SnSe$_3$ (P1, triclinic) | r2SCAN+rVV10 | cell volume per atom 27.3 Å^3/atom
InVO$_3$ (R3c, rhombohedral) | r2SCAN+U | shear elastic modulus 76 GPa | Young modulus 200 GPa
Zn$_4$PF$_5$ (P2, monoclinic) | r2SCAN+rVV10 | volumetric mass density 4.83 g cm⁻³ | energy above the lowest-energy combination of other phases 40 meV per atom | cohesive energy E$_c$ 3.46 eV atom⁻¹ | DOS at E$_F$ 0.03 per eV per atom
MoMnP (Pnma, orthorhombic) | r2SCAN meta-GGA | volumetric mass density 7.91 g cm⁻³ | energy above the lowest-energy combination of other phases 11 meV per atom | cohesive energy E$_c$ 4.58 eV atom⁻¹ | DOS at E$_F$ 0.45 per eV per atom
GaZr$_2$MoN$_5$ (P3, trigonal) | r2SCAN meta-GGA | cell volume per atom 12.4 Å^3/atom
Sr$_2$RhO$_5$ (P2$_1$/c, monoclinic) | r2SCAN meta-GGA | formation energy from the elements -1.94 eV atom⁻¹
Ga$_3$AlO$_6$ (C2, monoclinic) | r2SCAN meta-GGA | volumetric mass density 5.39 g cm⁻³ | cohesive energy E$_c$ 5.29 eV atom⁻¹
Y$_2$Cr$_2$S$_5$ (Pca2$_1$, orthorhombic) | r2SCAN+rVV10 | formation energy from the elements -1.73 eV atom⁻¹